First-principles data

unsupported (010) thin film of β-phase (C2/m) Ga2O3 with a thickness of 10 cation layers, O exchanged for NH on both surfaces at 3 per 69 Å² each, indexed to lattice parameters 12.2, 3.0 and 5.8 Å by PBEsol on r2SCAN+rVV10 geometries (remark: not checked against measurements) → γ_surf (mean of both faces, relative to the crystal and free NH3 and H2O at 0 K) 1.63 J m-2, energy relative to the bulk β (C2/m) phase and free NH3 and H2O at 0 K 352.7 meV per cation, surface functionalization energy per O replaced by NH (from the bare film, reactant NH3, byproduct H2O, negative if downhill) 0.393 eV
amorphous In-Ga mixed oxide with a molar In-to-Ga ratio of 3:1, O atom (neighbours Ga at 1.82 Å (which has 4 O), In at 2.19 Å (6 O), In at 2.31 Å (6 O), In at 2.41 Å (6 O)), melt-quench model no. 3, without defects by LAK ΔSCF on r2SCAN geometries (remark: not checked against measurements; a learned potential made the glass) → O 1s core-level binding energy shift relative to the O average in the defect-free film 0.50 eV
AbC AcB-stacked antiparallel bilayer ZrSe2, at 8 GPa vertical pressure, sites listed from the bottom up, capitals for anions by HSE06-D3(BJ) on r2SCAN+rVV10 geometries (remark: not checked against measurements) → electrostatic potential step Δφ across the slab (vacuum above minus below) 52.2 mV
perovskite-phase BaZrO3, (111) epilayer with 0% biaxial strain, sp. gr. C2/m by HSE06 on r2SCAN+rVV10 geometries (remark: not checked against measurements; its symmetry isn't settled) → calculated electronic band gap 4.75 eV
clean cobalt (0001) surface, reaction Ta(NMe2)5 → Ta(NMe2)4* + NMe2* (Ta(NMe2)5 = pentakis(dimethylamido)tantalum), lateral cell area: 0.84 nm² by r2SCAN+rVV10 (remark: this method missed its lab check on barriers; crowded by its periodic images) → energy barrier with respect to the adsorbed state 0.55 eV, ETS − E(separated reactants) -0.86 eV
the gas-phase reaction Hf(CH3)2Cp2 + C6H5OH → Hf(OC6H5)(CH3)2Cp + CpH, second reactant: a molecular model of a phenolic hydroxyl; surface modeled: an oxidised carbon mask, or a resist by ωB97M-V//ωB97X-D3(BJ) → Eckart transmission coefficient for the highest-energy transition state at 100 °C 3.1, Eckart transmission coefficient for the highest-energy transition state at 200 °C 1.9, Eckart transmission coefficient for the highest-energy transition state at 300 °C 1.6, Eckart transmission coefficient for the highest-energy transition state at 400 °C 1.4
amorphous Al2O3 with a surface fluorine density of 7.2 nm⁻², surface Al atom (bonded to 2 F and 3 O; 1.5 Å below the surface's top heavy atom) by HSE06 ΔSCF on r2SCAN+rVV10 geometries (remark: its lab check passed, but had no case like this; one small patch, and a learned potential made the glass; the surface is metastable, as it has a lower form; its calibration, in a metal, may not carry over) → Al 2p3/2 photoelectron peak position on a vacuum-referenced binding-energy scale calibrated with one experimental line 81.10 eV
porous OSG low-k dielectric (SiCOH) with Si:CH3 = 3:2 (represented by Si27C18O45H54), one H2 molecule, at the bottleneck of one simulation cell, centered 2.77 Å from the nearest atom of the unperturbed glass, shortest guest–host contact H···H 2.72 Å by transition-state theory on r2SCAN+rVV10 (remark: not checked against measurements; the glass is a bond-switching model; may be far too high, as there is hardly a barrier; the top is approximate, as no saddle converged; uncertain by an order of magnitude or more; a real film may be far more permeable) → decadic logarithm of the gas permeability coefficient in mol·m⁻¹·s⁻¹·Pa⁻¹ for that cell at infinite dilution and 25 °C -11.4, decadic logarithm of the gas permeability coefficient in mol·m⁻¹·s⁻¹·Pa⁻¹ for that cell at infinite dilution and 200 °C -11.3, decadic logarithm of the gas permeability coefficient in mol·m⁻¹·s⁻¹·Pa⁻¹ for that cell at infinite dilution and 400 °C -11.2
the gas-phase reaction P(OMe)3 → PH(OMe)2 + HCHO by ωB97M-V//PBE0-D3(BJ) (remark: not checked against measurements) → HTS − H_reactants at 298 K, single step 270.4 kJ mol⁻¹, one-step free-energy barrier, ΔG‡, at T = 298 K and p = 1 bar 276 kJ mol⁻¹, one-step free-energy barrier, ΔG‡, at T = 500 K and p = 1 bar 278 kJ mol⁻¹, one-step free-energy barrier, ΔG‡, at T = 700 K and p = 1 bar 279 kJ mol⁻¹
dissociative ionization of gaseous AuF2 into AuF + F⁺ + 2 e⁻ by electron impact by PBE0-D3(BJ)//ωB97X-D3(BJ) (remark: not checked against measurements; includes a large, rough spin-orbit shift) → thermochemical onset at 0 K 20.53 eV
the reaction RhCl(CO)2* → Rh(CO)2* + Cl* on Si-terminated MnP-type RhSi(011) (axes b < a < c) by optB88-vdW//rev-vdW-DF2 (remark: this method puts whole depositions too far uphill) → reaction energy relative to isolated adsorbed species, without coadsorbate interactions -0.70 eV
adsorbate-free Ru(0001), band of the symmetric Ru-N stretch of NH2 bonded to two Ru (mixed with the skeletal bend at Ru bonded to N and 9 Ru; one mode per cell) at the reacting site after the step NH3 → NH2* + H* (NH3 dissociates at a bond to H), lateral cell size 1.0 nm² by rev-vdW-DF2 (remark: such values missed their lab check in r2SCAN+rVV10; the product may have lower forms) → harmonic vibrational frequency 506 cm^-1
adsorbate-free W(110), surface W atom (bonded to H and 10 W, and to 2 C of the adsorbate; 0.1 Å above the adsorbate-free surface's top heavy atom) beside reacted acetic acid (split into C2H4O (on W) and O (on W)), surface coverage 0.88 nm⁻² by r2SCAN ΔSCF on r2SCAN+rVV10 geometries (remark: its lab check passed, but had no case like this; other products may be lower) → binding energy of the W 4f7/2 photoemission line (zero at the Fermi level, calibrated using one measured line) 31.25 eV, W 4f7/2 relative binding energy (substrate line set to zero) -0.14 eV, W 4f7/2 initial-state shift vs. the substrate line 0.02 eV, W 4f7/2 final-state shift vs. the substrate line -0.16 eV
gaseous CF3CN, name: trifluoroacetonitrile by binary-encounter-Bethe (BEB) theory on Hartree-Fock orbitals with an ωB97M-V threshold (remark: not checked against measurements) → electron kinetic energy at the ionisation cross-section peak (E_peak) 113 eV
gas-phase reaction GaCl3(NHMe2) → GaCl3 + HNMe2 by a collision-limit estimate on ωB97M(2)//PBE0-D3(BJ) (remark: not checked against measurements) → log10 of the upper limit to the high-pressure-limit rate constant (s⁻¹) at 200 °C 0.8, log10 of the upper limit to the high-pressure-limit rate constant (s⁻¹) at 300 °C 3.9, log10 of the upper limit to the high-pressure-limit rate constant (s⁻¹) at 400 °C 6.0
RhCl on the (111) surface of rhodium precovered with 3.0 chlorine atoms per nm², simulation cell of 1.01 nm² in the surface plane by optB88-vdW//rev-vdW-DF2 (remark: the same calculation in rev-vdW-DF2 missed its lab check on clean surfaces) → E_form (ref. Rh(s), HCl(g), H2(g)) 0.16 eV, E_ads − E_ads(clean surface), positive if weaker 0.04 eV